DFT results

amorphous InGaZnO4, In atom (bonded to 6 O; 2.61 Å from the defect) at an O vacancy holding two H (charge +2; as one H on metal and a hydroxyl; the missing O was bonded to 2 Ga and 1 Zn; nearest metals Ga at 2.0 Å, Zn at 2.1 Å, Ga at 2.5 Å, Ga at 3.1 Å and In at 3.4 Å)
functional: DFT (r2SCAN)
remark: such values missed their lab check, which had only other elements; a learned potential made the glass
¹¹⁵In nuclear quadrupole coupling constant (C_Q): -132 MHz
quadrupole asymmetry parameter η: 0.87